{"formula": "Bi12SnO20", "sg": "I23", "case": "(110) surface, ending in half a plane of Bi over 3 O", "xc": "r2SCAN", "surface energy [J/m²]": 0.56}